First-principles data

cubic Cu2ScAl [Fm-3m, cubic] / PBEsol + Boltzmann transport (remark: the same calculation in r2SCAN missed its lab check) / λ_mfp at 295 K, from ρλ/ρe-ph 8.83 nm / current-weighted mean electron scattering length λ_mfp at 295 K 9.77 nm